First-principles data

- GaAlN₂ (Pmn2₁), temperature: 300: Boltzmann equation in PET-MAD, on a structure that the potential relaxed and DFT didn't mean LTC at 300 K (phonon Boltzmann equation, machine-learned force field) 100.76 W/mK, phonon thermal conductivity in the direction of highest conductivity at 300 K from Boltzmann transport calculations with an ML potential 126.25 W/mK, lowest principal lattice thermal conductivity (LTC) at 300 K from a phonon BTE calculation with a machine learning potential (MLP) 83.32 W/mK, lattice thermal conductivity anisotropy ratio κ_max/κ_min at 300 K (BTE, machine-learned potential) 1.52, Tr(κL)/3 of the isotope-pure crystal at 300 K from the phonon Boltzmann equation with an ML interatomic potential 107.21 W/mK, average phonon broadening relative to mode frequency at 300 K from the BTE with a machine-learning force field 0.30 %
- Cu₂MgGeTe₄ (I4̄2m), temperature: 300: Boltzmann equation in PET-MAD, on a structure that the potential relaxed and DFT didn't mean LTC at 300 K (phonon Boltzmann equation, machine-learned force field) 7.88 W/mK, phonon thermal conductivity in the direction of highest conductivity at 300 K from Boltzmann transport calculations with an ML potential 8.12 W/mK, lowest principal lattice thermal conductivity (LTC) at 300 K from a phonon BTE calculation with a machine learning potential (MLP) 7.40 W/mK, lattice thermal conductivity anisotropy ratio κ_max/κ_min at 300 K (BTE, machine-learned potential) 1.10, Tr(κL)/3 of the isotope-pure crystal at 300 K from the phonon Boltzmann equation with an ML interatomic potential 8.07 W/mK, average phonon broadening relative to mode frequency at 300 K from the BTE with a machine-learning force field 1.16 %
- Na₄UO₅ (I4/m), temperature: 300: Boltzmann equation in PET-OMat, on a structure that the potential relaxed and DFT didn't mean LTC at 300 K (phonon Boltzmann equation, machine-learned force field) 4.52 W/mK, phonon thermal conductivity in the direction of highest conductivity at 300 K from Boltzmann transport calculations with an ML potential 6.18 W/mK, lowest principal lattice thermal conductivity (LTC) at 300 K from a phonon BTE calculation with a machine learning potential (MLP) 3.69 W/mK, lattice thermal conductivity anisotropy ratio κ_max/κ_min at 300 K (BTE, machine-learned potential) 1.68, Tr(κL)/3 of the isotope-pure crystal at 300 K from the phonon Boltzmann equation with an ML interatomic potential 4.52 W/mK, average phonon broadening relative to mode frequency at 300 K from the BTE with a machine-learning force field 3.88 %
- TlHgO (C2/m), temperature: 300: Boltzmann equation in PET-OMAD, on a structure that the potential relaxed and DFT didn't mean LTC at 300 K (phonon Boltzmann equation, machine-learned force field) 1.34 W/mK, phonon thermal conductivity in the direction of highest conductivity at 300 K from Boltzmann transport calculations with an ML potential 2.48 W/mK, lowest principal lattice thermal conductivity (LTC) at 300 K from a phonon BTE calculation with a machine learning potential (MLP) 0.56 W/mK, lattice thermal conductivity anisotropy ratio κ_max/κ_min at 300 K (BTE, machine-learned potential) 4.43, Tr(κL)/3 of the isotope-pure crystal at 300 K from the phonon Boltzmann equation with an ML interatomic potential 1.35 W/mK, average phonon broadening relative to mode frequency at 300 K from the BTE with a machine-learning force field 4.80 %
- K₃Ni₂O₄ (Cmcm), temperature: 300: Boltzmann equation in PET-OMat, on a structure that the potential relaxed and DFT didn't (remark: without scattering by spins) mean LTC at 300 K (phonon Boltzmann equation, machine-learned force field) 2.72 W/mK, phonon thermal conductivity in the direction of highest conductivity at 300 K from Boltzmann transport calculations with an ML potential 4.30 W/mK, lowest principal lattice thermal conductivity (LTC) at 300 K from a phonon BTE calculation with a machine learning potential (MLP) 1.63 W/mK, lattice thermal conductivity anisotropy ratio κ_max/κ_min at 300 K (BTE, machine-learned potential) 2.63, Tr(κL)/3 of the isotope-pure crystal at 300 K from the phonon Boltzmann equation with an ML interatomic potential 2.76 W/mK, κL along a at 300 K (MLIP, BTE) 2.24 W/mK
- Cu₂SiS₃ (Cc), temperature: 300: Boltzmann equation in PET-MAD, on a structure that the potential relaxed and DFT didn't mean LTC at 300 K (phonon Boltzmann equation, machine-learned force field) 2.83 W/mK, phonon thermal conductivity in the direction of highest conductivity at 300 K from Boltzmann transport calculations with an ML potential 3.32 W/mK, lowest principal lattice thermal conductivity (LTC) at 300 K from a phonon BTE calculation with a machine learning potential (MLP) 2.28 W/mK, lattice thermal conductivity anisotropy ratio κ_max/κ_min at 300 K (BTE, machine-learned potential) 1.46, Tr(κL)/3 of the isotope-pure crystal at 300 K from the phonon Boltzmann equation with an ML interatomic potential 2.84 W/mK, average phonon broadening relative to mode frequency at 300 K from the BTE with a machine-learning force field 4.74 % [lab value: thermal conductivity = 1.2 W/(m K) (low-temperature allotrope, polycrystal, 298 K)]
- Mg₃ZnS₄ (P4̄3m), temperature: 300: Boltzmann equation in PET-MAD, on a structure that the potential relaxed and DFT didn't mean LTC at 300 K (phonon Boltzmann equation, machine-learned force field) 21.41 W/mK, phonon thermal conductivity in the direction of highest conductivity at 300 K from Boltzmann transport calculations with an ML potential 21.41 W/mK, lowest principal lattice thermal conductivity (LTC) at 300 K from a phonon BTE calculation with a machine learning potential (MLP) 21.41 W/mK, lattice thermal conductivity anisotropy ratio κ_max/κ_min at 300 K (BTE, machine-learned potential) 1.00, Tr(κL)/3 of the isotope-pure crystal at 300 K from the phonon Boltzmann equation with an ML interatomic potential 22.87 W/mK, average phonon broadening relative to mode frequency at 300 K from the BTE with a machine-learning force field 0.64 %
- La₃BiO₆ (P2₁/c), temperature: 300: Boltzmann equation in PET-MAD, on a structure that the potential relaxed and DFT didn't mean LTC at 300 K (phonon Boltzmann equation, machine-learned force field) 0.825 W/mK, phonon thermal conductivity in the direction of highest conductivity at 300 K from Boltzmann transport calculations with an ML potential 1.01 W/mK, lowest principal lattice thermal conductivity (LTC) at 300 K from a phonon BTE calculation with a machine learning potential (MLP) 0.54 W/mK, lattice thermal conductivity anisotropy ratio κ_max/κ_min at 300 K (BTE, machine-learned potential) 1.86, Tr(κL)/3 of the isotope-pure crystal at 300 K from the phonon Boltzmann equation with an ML interatomic potential 0.83 W/mK, average phonon broadening relative to mode frequency at 300 K from the BTE with a machine-learning force field 4.82 %
- LaSc₃B₄O₁₂ (R32), temperature: 300: Boltzmann equation in PET-MAD, on a structure that the potential relaxed and DFT didn't mean LTC at 300 K (phonon Boltzmann equation, machine-learned force field) 2.44 W/mK, phonon thermal conductivity in the direction of highest conductivity at 300 K from Boltzmann transport calculations with an ML potential 2.67 W/mK, lowest principal lattice thermal conductivity (LTC) at 300 K from a phonon BTE calculation with a machine learning potential (MLP) 2.32 W/mK, lattice thermal conductivity anisotropy ratio κ_max/κ_min at 300 K (BTE, machine-learned potential) 1.15, Tr(κL)/3 of the isotope-pure crystal at 300 K from the phonon Boltzmann equation with an ML interatomic potential 2.46 W/mK, average phonon broadening relative to mode frequency at 300 K from the BTE with a machine-learning force field 4.35 % [lab value: LaSc3B4O12 (monoclinic, C2/c): thermal conductivity = 3.2 W/(m K) (single crystal, 300 K, undoped)]
- LiGeHAs2O8 (Pc), temperature: 300: Boltzmann equation in PET-MAD, on a structure that the potential relaxed and DFT didn't mean LTC at 300 K (phonon Boltzmann equation, machine-learned force field) 2.49 W/mK, phonon thermal conductivity in the direction of highest conductivity at 300 K from Boltzmann transport calculations with an ML potential 2.78 W/mK, lowest principal lattice thermal conductivity (LTC) at 300 K from a phonon BTE calculation with a machine learning potential (MLP) 2.15 W/mK, lattice thermal conductivity anisotropy ratio κ_max/κ_min at 300 K (BTE, machine-learned potential) 1.29, Tr(κL)/3 of the isotope-pure crystal at 300 K from the phonon Boltzmann equation with an ML interatomic potential 2.50 W/mK, average phonon broadening relative to mode frequency at 300 K from the BTE with a machine-learning force field 4.00 %
- Al₂Ge₄O₁₀(O₂) (P1̄), temperature: 300, grain: 20: Boltzmann equation in PET-OMAD, on a structure that the potential relaxed and DFT didn't mean LTC at 300 K (phonon Boltzmann equation, machine-learned force field) 10.73 W/mK, phonon thermal conductivity in the direction of highest conductivity at 300 K from Boltzmann transport calculations with an ML potential 18.98 W/mK, lowest principal lattice thermal conductivity (LTC) at 300 K from a phonon BTE calculation with a machine learning potential (MLP) 1.22 W/mK, lattice thermal conductivity anisotropy ratio κ_max/κ_min at 300 K (BTE, machine-learned potential) 15.58, Tr(κL)/3 of the isotope-pure crystal at 300 K from the phonon Boltzmann equation with an ML interatomic potential 10.92 W/mK, average phonon broadening relative to mode frequency at 300 K from the BTE with a machine-learning force field 1.66 %
- In3AsTe3 (Cm), temperature: 300: Boltzmann equation in PET-MAD, on a structure that the potential relaxed and DFT didn't mean LTC at 300 K (phonon Boltzmann equation, machine-learned force field) 2.69 W/mK, phonon thermal conductivity in the direction of highest conductivity at 300 K from Boltzmann transport calculations with an ML potential 3.54 W/mK, lowest principal lattice thermal conductivity (LTC) at 300 K from a phonon BTE calculation with a machine learning potential (MLP) 2.07 W/mK, lattice thermal conductivity anisotropy ratio κ_max/κ_min at 300 K (BTE, machine-learned potential) 1.71, Tr(κL)/3 of the isotope-pure crystal at 300 K from the phonon Boltzmann equation with an ML interatomic potential 2.72 W/mK, average phonon broadening relative to mode frequency at 300 K from the BTE with a machine-learning force field 1.40 %